DFT results

Ca2Ni17 (space group R-3m)
functional: r²SCAN
E_f: -0.04 eV atom⁻¹

Ba2Zn3 (space group Immm)
functional: r²SCAN
E_f: -0.21 eV atom⁻¹

HgAs2S4 (space group C2/m)
functional: r²SCAN+rVV10
E_f: -0.13 eV atom⁻¹

Y7S (space group Cmcm)
functional: r²SCAN
E_f: -0.47 eV atom⁻¹

CsKOsBr6 (space group C2)
functional: r²SCAN+rVV10
E_f: -0.97 eV atom⁻¹

UCr4C4 (space group I4/m)
functional: r²SCAN
E_f: -0.14 eV atom⁻¹

Ti3Ni12Si (space group P4/mmm)
functional: r²SCAN
E_f: -0.45 eV atom⁻¹

Li4SBr2 (space group P4122)
functional: r²SCAN
E_f: -1.59 eV atom⁻¹

KNa3FeH6 (space group R-3m)
functional: r²SCAN
E_f: -0.20 eV atom⁻¹

RbHg2ZnF8 (space group P-1)
functional: r²SCAN
E_f: -1.94 eV atom⁻¹

Rh2Te (space group P-62m)
functional: r²SCAN
E_f: -0.18 eV atom⁻¹

Zr8Cu3Ag (space group P4/mmm)
functional: r²SCAN
E_f: -0.12 eV atom⁻¹